Crystal, Symmetry, Case, Theory, Result
rhombohedral Mg₂InN(112̄0), R3̄m, 6.4 Å slab, DFT (r2SCAN), work function Φ 3.63 eV
monoclinic BaV₂O₆, C2/m, -, hybrid DFT (HSE06), calculated Eg (direct) 4.500 eV
orthorhombic Hf₃Pd₂NiGaAl₂(010), Amm2, 12.2 Å slab, DFT (r2SCAN), electronic density of states near the Fermi level (within about 0.2 eV) 0.569 states/eV per atom
monoclinic V₆Cr₅Al, C2/m, "Mn replacing vanadium (Mn_V) (next to 1 Al, 7 Cr and 6 V), site fraction 1/12", DFT-PBEsol, energy of substitution -0.07 eV